Computed values

Task: estimate the DFT-HSE06 result for Hg on Si's site in β-Si3N4 [P63/m] (charge 0, spin 1, about Cs symmetry, nucleus: N with 3 Si at 1.72 to 1.73 Å, 4.79 Å from the atom with the most spin, mean of 2 alike).
Answer: isotropic ¹⁴N hfcc 2.36 MHz, ¹⁴N dipolar HFCC A_dip (A∥ = A_iso + 2A_dip) 1.71 MHz, CQ(¹⁴N) -2.07 MHz, quadrupole asymmetry parameter 0.10, ∫(ρ↑ − ρ↓) dV over the atom's Voronoi cell 0.059 electrons and atomic s spin population ρs (PAW sphere) 0.002 electrons

Q: What does DFT-HSE06 give for the nitrogen–copper complex (N_O–Cu_i) in α-aluminum oxide [R-3c] (charge +2, spin 1, about C1 symmetry, nucleus: N with 4 Al at 1.90 to 2.03 Å and 1 Cu at 1.94 Å, part of the defect, 1.94 Å from the atom with the most spin)?
A: The isotropic ¹⁴N hfcc is 5.89 MHz, the ¹⁴N dipolar HFCC A_dip (A∥ = A_iso + 2A_dip) is 11.6 MHz, the CQ(¹⁴N) is 4.12 MHz, the quadrupole asymmetry parameter is 0.25, the ∫(ρ↑ − ρ↓) dV over the atom's Voronoi cell is 0.435 electrons and the atomic s spin population ρs (PAW sphere) is 0.010 electrons.

Task: estimate the DD-PBE0 on HSE06 geometries result for N on B's site next to interstitial H in h-BN [P63/mmc] (at the measured lattice, charge 0, spin 1/2, about Cs symmetry, nucleus: N with 2 N at 1.40 Å, part of the defect and with the most spin).
Answer: isotropic ¹⁴N hfcc 42.6 MHz, ¹⁴N dipolar HFCC A_dip (A∥ = A_iso + 2A_dip) 40.4 MHz, CQ(¹⁴N) 4.60 MHz and ∫(ρ↑ − ρ↓) dV over the atom's Voronoi cell 0.664 electrons

Task: estimate the r2SCAN on HSE06 geometries result for the zirconium–nitrogen complex (Zr_Al–N_i) in wurtzite aluminum nitride [P63mc] (charge +1, spin 1/2, about C1 symmetry, nucleus: N with 1 N at 1.34 Å, 1 Al at 1.79 Å and 1 Zr at 2.06 Å, part of the defect and with the most spin) (remark: in a test radical the isotropic part was over 25% off the all-electron value).
Answer: isotropic ¹⁴N hfcc 37.8 MHz and ¹⁴N dipolar HFCC A_dip (A∥ = A_iso + 2A_dip) 30.2 MHz

Q: What does DFT-HSE06 give for the germanium–vacancy complex (Ge_Ga–V_N) in wurtzite gallium nitride [P63mc] (charge +1, spin 1/2, about C3v symmetry, nucleus: N with 1 Ge at 1.92 Å and 3 Ga at 1.97 Å, 1.92 Å from the atom with the most spin, mean of 3 alike)?
A: The isotropic ¹⁴N hfcc is 23.6 MHz, the ¹⁴N dipolar HFCC A_dip (A∥ = A_iso + 2A_dip) is 3.32 MHz, the CQ(¹⁴N) is 0.96 MHz, the quadrupole asymmetry parameter is 0.08, the ∫(ρ↑ − ρ↓) dV over the atom's Voronoi cell is 0.067 electrons and the atomic s spin population ρs (PAW sphere) is 0.008 electrons.

Task: estimate the DD-PBE0 on HSE06 geometries result for B on Mg's site next to N on O's site in MgO [Fm-3m] (charge -1, spin 1/2, about Cs symmetry, nucleus: N with 1 B at 1.42 Å and 5 Mg at 2.09 to 2.21 Å, part of the defect, 1.42 Å from the atom with the most spin) (remark: this charge is never the stable one).
Answer: isotropic ¹⁴N hfcc 22.8 MHz, ¹⁴N dipolar HFCC A_dip (A∥ = A_iso + 2A_dip) 3.27 MHz, CQ(¹⁴N) -1.03 MHz and ∫(ρ↑ − ρ↓) dV over the atom's Voronoi cell 0.046 electrons

Task: estimate the DFT-HSE06 result for C on Si's site next to N on C's site in 3C-SiC [F-43m] (3C polytype, charge 0, spin 1/2, about C3v symmetry, nucleus: N with 3 Si at 1.77 Å, part of the defect, 2.72 Å from the atom with the most spin).
Answer: isotropic ¹⁴N hfcc 15.5 MHz, ¹⁴N dipolar HFCC A_dip (A∥ = A_iso + 2A_dip) 0.55 MHz, CQ(¹⁴N) -2.50 MHz, quadrupole asymmetry parameter 0.00, ∫(ρ↑ − ρ↓) dV over the atom's Voronoi cell 0.015 electrons and atomic s spin population ρs (PAW sphere) 0.005 electrons

Task: estimate the DD-PBE0 on HSE06 geometries result for the nitrogen–vacancy complex (N_O–V_Y) in bixbyite yttria (charge 0, spin 1, on the Y site with 6 O at a mean 2.28 Å, about C1 symmetry, nucleus: N with 1 O at 1.26 Å and 2 Y at 2.70 to 2.75 Å, part of the defect and with the most spin).
Answer: isotropic ¹⁴N hfcc 22.7 MHz, ¹⁴N dipolar HFCC A_dip (A∥ = A_iso + 2A_dip) -18.5 MHz, CQ(¹⁴N) 2.01 MHz and ∫(ρ↑ − ρ↓) dV over the atom's Voronoi cell 1.347 electrons

Task: estimate the DFT-HSE06 result for the aluminum–aluminum complex (Al_Si–Al_Si) in Si2N2O (disilicon dinitride oxide) [Cmc21] (charge +1, spin 3/2, about C1 symmetry, nucleus: N with 1 Si at 1.74 Å and 2 Al at 1.86 to 1.88 Å, with the most spin).
Answer: isotropic ¹⁴N hfcc 8.67 MHz, ¹⁴N dipolar HFCC A_dip (A∥ = A_iso + 2A_dip) 12.5 MHz, CQ(¹⁴N) 5.36 MHz, quadrupole asymmetry parameter 0.24, ∫(ρ↑ − ρ↓) dV over the atom's Voronoi cell 0.861 electrons and atomic s spin population ρs (PAW sphere) 0.020 electrons